When the point defect K_Ga in beta-Ga₂O₃ (charge +2, spin 2, on the Ga site with 4 O at a mean 1.84 Å, about C1 symmetry, nucleus: K with 5 O at 2.23 to 3.12 Å, part of the defect, 2.23 Å from the atom with the most spin) is calculated with HSE06 (remark: a lower, rearranged state exists; the ground state is unsure), the CQ(³⁹K) is 3.88 MHz, the η is 0.29, the site spin magnetisation (Voronoi-cell integration) is 0.078 electrons, the atomic s spin population ρs (PAW sphere) is 0.006 electrons, the integrated p spin density inside the atomic PAW sphere is 0.040 electrons and the Nd↑ − Nd↓ in the atom's PAW sphere is 0.014 electrons.